DFT results

When orthorhombic Au3Cu2 (Immm, no. 71) is calculated with HSE06, the cell volume per atom is 15.4 Å3/atom.
When AgCu2Al (I-4m2) is calculated with EAM (force field) (remark: without LO-TO splitting), the highest optical phonon frequency at Γ is 273 cm^-1.